Simulation summary

[LDA] TiSnS3Se (P3m1, No. 156), point defect Zr_Sn, substitution level 1/4: substitution energy = -3.1 eV
[r2SCAN+rVV10] YSc2InN4 (I4/mmm, No. 139), point defect Pb_Sc, substitution level 1/8 (remark: doubtful: it includes the strain energy of another functional's geometry): substitution energy = 6.6 eV